DFT results

## Ga5P3Se3 (Pmm2)
r2SCAN results
n (E ∥ a): 2.864
refractive index for polarisation parallel to the b-axis: 2.862
n_c: 2.856

## In4ZnP4S (R3m)
r²SCAN and r²SCAN+rVV10 results
ordinary refractive index: 2.961
n_c: 2.924